Calculated properties

a single Sn adatom on bare ZrN(100) by r²SCAN+rVV10 (remark: the program warned about an electronic state) → d(ad–N), shortest, most stable site 2.23 Å, Δz from the clean surface's topmost atom, at the most stable binding site 2.04 Å, Bader charge at the most stable site -0.55 e, abs(ms) of the adatom from Hirshfeld partitioning, lowest-energy adsorption site 0.00 Bohr magnetons
α-cristobalite SiO2(101) with 4.9 single silanols per nm², band of the O-H stretch of OH bonded to Hf (the 3rd highest in wavenumber of 3 such; one mode per cell) at the reacting site before the step Hf-O-H* + Ti(OMe)4 → Hf-O-Ti(OMe)3* + MeOH (earlier: HfCl4 binds at O-H and loses Cl as HCl, then H2O replaces the grafted group's Cl with OH, releasing HCl (three times)), 1.6 nm² cell by PBEsol (remark: not checked against measurements) → infrared intensity per cell for polarization perpendicular to the surface 23 km/mol
aqueous oxidation of the Ge-Ge bond of Ge(OGeH3)3-GeH3 (a cluster model of germanium under its native oxide) by peracetic acid, 3 additional explicit water molecules, 1 M etchant, stepwise oxidation by B3LYP-D4/C-PCM (remark: this method missed its lab check; B3LYP-D4 and ωB97M-V disagree, so the saddle may be misplaced; ωB97M-V's barriers for Ge and SiGe are far above those from measured etch rates) → ΔG at 25 °C from the lower to the upper of the two points defining the ωB97M-V barrier 75.4 kJ/mol
layered hexagonal (held flat) Zn0.67Mg0.33O with Sn on 4.17% of the cation sites and compensating vacancies on 4.17% of the cation sites, stress-free, one quasi-random Zn28Mg16Sn2O48 cell by HSE06 on r²SCAN+rVV10 geometries (remark: this method missed its lab check) → computed energy band gap (counting any defect levels) 3.04 eV
beta-Si3N4, Si-site B complexed with the N vacancy, N site with Si coordination number 3 and average bond distance 1.73 Å, supercell moment 1 μB for charge -1, 0 μB for charge -2 by HSE06 (remark: one charge is never the lowest (negative U); the pair isn't bound at some charges; one vibration describes it poorly; such values missed their lab check) → Huang–Rhys factor in charge state -1, starting from the geometry of charge state -2 42, effective phonon frequency ħΩ for charge state -1 in the -1/-2 configuration coordinate diagram 42 meV, Huang–Rhys factor in charge state -2, starting from the geometry of charge state -1 33, effective phonon frequency ħΩ for charge state -2 in the -1/-2 configuration coordinate diagram 50 meV, PL band width W(0 K) for hole capture by the -2 state 0.56 eV
short-circuited V(111)/Hf0.5Zr0.5O2(001)/V(111) capacitor with a polar Pca2_1 film, 8 cation monolayers, no alloy disorder, single-domain state, abrupt contacts to bcc V strained onto the film, P defined relative to centrosymmetric cubic fluorite by PBEsol with a finer k-mesh on r²SCAN+rVV10 geometries (remark: the same calculation in r2SCAN+rVV10 missed its lab check; an electrode reconstructed; includes any change in the interface's bonding) → ferroelectric modulation of the electron barrier height (polarisation away from minus towards the electrode) -0.21 eV
As dangling bond on an As–As pair whose other back-bonds go to two Ga, near the Al2O3/As-terminated GaAs(001) interface, 1.6 Å into the GaAs from interface 2, the lower As-terminated (001) face of GaAs against Al2O3, total charge 0, reaction: As-H + H2O → As-OH + H2 by HISS (remark: one path at one site in one model; an end point may not be fully relaxed; not checked against measurements) → final-state energy relative to the isolated neutral passivated site and gas-phase H2O 0.07 eV
amorphous oxide of In and Ga in the atomic ratio 1:2, O atom (bonded to 1 In and 2 Ga; 3.69 Å from the defect) at an O vacancy holding one H (charge -1; as H on metal; the missing O was bonded to 1 In and 3 Ga; nearest metals Ga at 1.4 Å, Ga at 2.0 Å, Ga at 2.3 Å, In at 3.1 Å and Ga at 3.3 Å) by LAK on r²SCAN geometries (remark: such values missed their lab check; a learned potential made the glass; metals trap two of the electrons, and in HSE06 such forms are almost never as stable as charge +1) → ¹⁷O quadrupolar coupling constant C_Q 4.67 MHz
the reaction Ru(dmpd)2* → Ru(dmpd)* + dmpd* on Ru(10-15) precovered with 1.2 dmpd per nm², 1.69 nm² cell, dmpd: 2,4-dimethylpentadienyl by harmonic transition-state theory on r²SCAN+rVV10//rev-vdW-DF2 (remark: the same calculation in rev-vdW-DF2 missed its lab check on clean surfaces' barriers; a lower path may have been missed; the saddle is mainly another motion than the bond's breaking; may be too fast, as any rise to the separated fragments isn't counted; DFT didn't follow the whole path) → log10 of the reactive sticking coefficient at 300 °C, neglecting site blocking by the layer 0.0
thermal ALD of MoSi2 on Si-terminated hexagonal MoSi2(10-11) from MoO2Br2, then Si3H8, doses: 10 Pa for 2 s then 100 Pa for 10 s, with 5 s purges by a mean-field microkinetic model on RPBE//rev-vdW-DF2 (worse than guessing on published processes) (remark: this model missed its lab check; some by-products' volatility is assumed; saturation is unsure, as dense layers rebuild the surface; no growth of MoSi2, with solid SiO2 favoured; that may be false, as this functional puts deposition too far uphill) → net growth per cycle (GPC) of Mo at 400 °C 0.020 atoms/nm², net growth per cycle (GPC) of Si at 400 °C 0.00 atoms/nm²
the aqueous cleavage of the Si-O bond of Si(OH)3-OH by water, 4 further explicit waters, in pure water, associative path by DLPNO-CCSD(T)/CBS//B3LYP-D4 plus ωB97M-V/SMD solvation (remark: this method missed its lab check; the change with temperature is unreliable) → log10 of the pseudo-first-order Eyring rate constant per bond in s⁻¹ at 80 °C in pure water -3.4, log10 of the pseudo-first-order Eyring rate constant per bond in s⁻¹ at 160 °C in pure water -2.4
gaseous In(CF3), name: (trifluoromethyl)indium by binary-encounter-Bethe (BEB) theory on Hartree-Fock orbitals with an ωB97M-V threshold (remark: this method missed its lab check) → peak electron-impact TICS 8.32 Å²
amorphous In-Zn oxide (In:Zn = 5:1), O atom (bonded to 3 In and 1 Zn; 3.44 Å from the defect) at interstitial H (charge +1; as a hydroxyl; nearest metals In at 2.6 Å, In at 2.7 Å, In at 2.8 Å, In at 2.9 Å and In at 3.0 Å) by r2SCAN (remark: such values missed their lab check; a learned potential made the glass) → ¹⁷O quadrupolar coupling constant C_Q 2.95 MHz, quadrupole asymmetry parameter η 0.61
amorphous phase of In-Ga-Zn-O with 1:4:1 cation stoichiometry, O atom (neighbours Ga at 1.81 Å (which has 4 O), Ga at 1.94 Å (6 O), Ga at 1.98 Å (5 O)), melt-quench model no. 1, without defects, 1 eV smearing, energy calibration from the experimental ZnO peak position by r²SCAN with half a core hole (remark: not checked against measurements; a learned potential made the glass) → O K-edge absorption intensity at the top of peak 1 of 2 (as a cross section) 1.10 Mb, absolute height of the 2nd of 2 peaks in the oxygen K-edge absorption spectrum 1.06 Mb
polar orthorhombic HfO2 (space group Pca2_1) with 3.12% of the cations replaced by Y and 1.56% of the anions replaced by H, stress-free, single Hf31YO63H special quasirandom structure, collective polarization reversal through the nonpolar tetragonal intermediate by r²SCAN+rVV10 (remark: not checked against measurements) → transition-state energy for polarization switching, relative to the initial polar state 79.2 meV per formula unit, ΔE between final and initial polarization states, E_final − E_initial, with dopants kept on their original sites 7.1 meV per formula unit, Ps = ΔP/2 along the c axis 52.1 μC/cm²
the reaction CNH* → CN* + H* on Al-terminated D023-ZrAl3(110) by RPBE//rev-vdW-DF2 (remark: not checked against measurements) → ΔE_rxn (species adsorbed separately) -0.63 eV
elementary step Mo(NH2)(CO)5* → Mo(NH2)(CO)4* + CO* on the Mo/N termination of β-Mo2N(001) by harmonic transition-state theory on rev-vdW-DF2 (remark: this method missed its lab check on barriers; a ligand is bound by another atom than usual; only an estimate, as no saddle converged) → log10 of the reverse rate coefficient in s⁻¹ per surface site at 300 °C, for unit coverages of the reacting species -4.3
free-standing (101) slab of tetragonal (P42/nmc) Hf0.5Zr0.5O2 with 6 cation layers, indexed on a 3.6 × 3.6 × 5.2 Å cell, Hf and Zr in alternate planes, bare, doped with 1 Ce for Hf per 45 Å² cell, dopants in the second cation layer by LDA on r²SCAN+rVV10 geometries (remark: the same calculation in r2SCAN+rVV10 missed its lab check) → Ce segregation energy relative to the film centre, negative when favourable 0.047 eV per Ce
tetragonal SrTiO3 in I4/mcm, Ti-site Ag, charge 0, spin 1/2, about C1 symmetry, nucleus: Ti with 6 O at 1.87 to 2.05 Å, 3.96 Å from the atom with the most spin, mean of 2 alike by DD-PBE0 on HSE06 geometries (remark: not checked against measurements; this charge is never the stable one; some of the distortion may be the host's own) → ⁴⁷Ti quadrupolar coupling constant -20.7 MHz
vacant O site near the boundary between non-crystalline La2O3 and non-crystalline HfO2, layer: amorphous La2O3, distance from interface 1: 1.2 Å, bonded atoms: 1 Hf + 3 La by HSE06 (remark: one site in one model) → net spin magnetic moment in charge state -1 1 Bohr magnetons, shortest distance between La atoms on opposite sides of the vacancy, charge state -1 3.41 Å, max. Hirshfeld spin per atom (Hf, q = -1) 0.18 Bohr magnetons
bixbyite In2O3 in Ia-3, O-site Se, N↑ − N↓ equivalent to 0 μB at q = +6 and 1 μB at q = +5 by HSE06 (remark: it has rearranged away from the named sites; one charge is never the lowest (negative U); an unsure charge correction; one vibration describes it poorly; from an extrapolated curve; such barriers missed their lab check, and real ones can be far lower) → classical electron capture barrier at charge +6 from the configuration coordinate diagram 0.06 eV, electron capture barrier from Marcus theory (initial charge state +6) 0.05 eV
an O vacancy holding one H in amorphous In-W oxide (In:W = 5:1), mean over 3 sites with 2 In around the site by HSE06 (remark: a learned potential made the glass; not checked against measurements; in r2SCAN it would probably ionise first at some sites) → lowest single-hop barrier from metal-bound H to hydroxyl, charge state +1 0.97 eV
ZnF2 in its bulk form in P42/mnm, etch reaction ZnF2(s) + 2 NMe3(g) → ZnF2(NMe3)2(g) by ωB97M-V//r²SCAN+rVV10 (remark: only r2SCAN+rVV10 has a lab check's verdict) → overall reaction energy per atom removed 0.60 eV
2H-WS2, S-site N, 2H polytype, at the measured lattice, charge -1, C3v symmetry, atom: the defect's N, with 3 W as neighbours by r2SCAN → largest principal self-force constant with all other atoms frozen 17.4 eV/Å², middle eigenvalue of the on-site force-constant matrix with all other atoms held fixed 17.2 eV/Å², on-site IFC (softest axis, other atoms fixed) 16.9 eV/Å²
reaction WO2Cl2(g) + CH3OH(g) → W(s) + CO2(g) + 2 HCl(g) + H2O(g) by ωB97M(2) with measured sublimation enthalpies (remark: the same calculation in ωB97M-V missed its lab check) → ΔH_rxn(298 K) 1.32 eV
h-BN, N-site C complexed with the N vacancy, at the measured lattice, charge +1, spin 1/2, about Cs symmetry, nucleus: B with 1 N at 1.41 Å and 1 C at 1.51 Å, 1.51 Å from the atom with the most spin by HSE06 (remark: in a test radical the isotropic part was over 25% off the all-electron value) → A(¹¹B) principal value (smallest in magnitude) -17.0 MHz, intermediate-magnitude principal value of the ¹¹B hyperfine tensor -21.6 MHz, largest-magnitude principal value of the ¹¹B hyperfine tensor -28.0 MHz, core-polarization contribution to the ¹¹B isotropic hyperfine coupling constant -3.30 MHz
single Nb adatom on the Rh(100) surface by transition-state theory on PBEsol with r²SCAN+rVV10's prefactor (remark: the same calculation in r2SCAN+rVV10 missed its lab check on barriers; the adatom is metastable, as it's lower once it enters or rearranges the surface; the prefactor is assumed, and may be tenfold off) → exchange frequency per pathway with a surface atom at 25 °C 1.2e-09 s⁻¹, exchange frequency per pathway with a surface atom at 100 °C 2.2e-05 s⁻¹, exchange frequency per pathway with a surface atom at 250 °C 1.7 s⁻¹, exchange frequency per pathway with a surface atom at 400 °C 840 s⁻¹
CH2CH(CH2)NC(CH3)NC(CH2)CH2* dissociation to CH3CNCH(CH2)CH2* + CH2C(CH2)N* on NiAl(100)-Al by optB88-vdW//rev-vdW-DF2 (remark: not checked against measurements) → ΔE_rxn (species adsorbed separately) -0.88 eV
monoclinic HfO2 in P2_1/c, O-site C complexed with Hf-site Si, O site with Hf coordination number 4 and average bond distance 2.20 Å, supercell moment 0 μB for charge 0, 1 μB for charge -1 by HISS (remark: it has rearranged away from the named sites; one charge is never the lowest (negative U); a lower electronic state was found; one vibration describes it poorly; such values missed their lab check) → Huang–Rhys factor in charge state 0, starting from the geometry of charge state -1 40, effective phonon frequency ħΩ for charge state 0 in the 0/-1 configuration coordinate diagram 51 meV, effective phonon frequency ħΩ for charge state -1 in the 0/-1 configuration coordinate diagram 37 meV
amorphous HfOF2, reaction Hf* + F* + Hacac(g) → Hf(acac)* + HF(g) at a top Hf atom (originally bonded to 6 F), A = 1.39 nm² per surface cell by r²SCAN+rVV10 (remark: not checked against measurements; one site of one small amorphous model) → reaction energy of the ligand's uptake -0.63 eV
decomposition of adsorbed CH2NH2 to adsorbed CH2 and adsorbed NH2 on the Pt(111) surface by optB88-vdW//rev-vdW-DF2 (remark: the same calculation in rev-vdW-DF2 missed its lab check) → reaction barrier measured from the adsorbed reactant 1.89 eV
bare Si0.5Ge0.5(100), with buckled dimers (p(2×2)), Al atom (in CH3AlCl; bonded to C and Cl, and to Ge of the surface) of reacted AlMe2Cl (split into CH3AlCl (on Ge and Si) and CH3 (on Si)), coverage 0.82 per nm² by PBEsol ΔSCF on r²SCAN+rVV10 geometries (remark: not checked against measurements; one random arrangement of the alloy; other products may be lower) → Al 2p3/2 binding energy shift relative to Al bonded to 2 C and Cl in gas-phase AlMe2Cl -1.35 eV